{"compound": "Ni5Si3(11-22)", "space_group": "P63/mcm, No. 193", "system": "NSP calculation", "method": "r2SCAN", "E_surf [J/m²]": 1.6}
{"compound": "cubic SnTe", "measured": "bulk modulus = 43.5 GPa (cubic, 300 K)", "method": "r2SCAN", "bulk modulus K [GPa]": 44}
{"compound": "Ti2N", "space_group": "P-31m, No. 162", "method": "r2SCAN", "shear elastic modulus [GPa]": 104, "Young's modulus [GPa]": 267}
{"compound": "Ac4GeTe3(201)", "space_group": "Cmmm, No. 65", "method": "LDA", "work function Φ [eV]": 3.0}
{"compound": "otavite (CdCO3)", "space_group": "R-3c", "system": "(10-17) surface", "method": "r²SCAN+rVV10", "E_surf [J/m²]": 0.8}
{"compound": "In4Sb2S9", "space_group": "P21/m", "system": "(201) surface", "method": "r²SCAN+rVV10", "E_surf [J/m²]": 0.4}
{"compound": "CrSc16Ge15O56", "space_group": "R-3m, No. 166", "method": "r2SCAN", "remark": "the magnetic order is undecided", "largest atomic magnetic moment [μB]": 1.66, "saturation magnetic polarisation Js [T]": 0.03}
{"compound": "ordered SnSe0.75S0.25", "space_group": "Pm, No. 6", "method": "HSE06", "cell volume per atom [Å^3/atom]": 27}
{"compound": "Mg4VO5", "space_group": "C2/m", "method": "r²SCAN+rVV10", "largest atomic magnetic moment [μB]": 2.14, "saturation magnetic polarisation Js [T]": 0.00, "E(lowest non-FM order) − E(FM) [meV per magnetic atom]": -191}
{"compound": "LaRbF4", "space_group": "Pnma, No. 62", "method": "r2SCAN", "total magnetic moment per atom [μB/atom]": 0.0}
{"compound": "C49 HfGe2(021)", "method": "r2SCAN", "remark": "on (021), next to Ge and Hf", "DFT-r2SCAN reaction barrier for H2 dissociation from the adsorbed molecular precursor [eV]": 0.42, "DFT-r2SCAN reaction barrier for H2 dissociation starting from the free molecule and clean surface [eV]": 0.322, "H2 dissociated-state energy with the fragments next to each other (r2SCAN meta-GGA) [eV]": -0.12, "transition-state energy ETS for dissociative adsorption of H2 (r²SCAN) [eV]": 0.32}
{"compound": "Ag2GeSeS2", "space_group": "Cmc21, No. 36", "method": "r²SCANh", "calculated E_gap [eV]": 1.5}
{"compound": "In3AgSb2Te2(001)", "space_group": "P-4m2, No. 115", "method": "r²SCAN+rVV10", "χ (semilocal DFT) [eV]": 4.63, "depth of the valence band maximum below the vacuum level in semilocal DFT [eV]": 4.87}
{"compound": "VScGe(001)", "space_group": "I4/mmm, No. 139", "method": "r²SCAN+rVV10", "E_surf [J/m²]": 1.2}
{"compound": "In2ZnAg2S5", "space_group": "Cm, No. 8", "system": "Si_S center", "method": "the study of a defect (r²SCAN, against HSE06's band edges)", "ΔHf of the defect at EF = E_VBM + Eg/2 in its most favorable growth limit [eV]": 3.08}
{"compound": "Al3PdMg2", "space_group": "R-3m, No. 166", "method": "r2SCAN", "shear elastic modulus [GPa]": 50, "Young's modulus [GPa]": 126}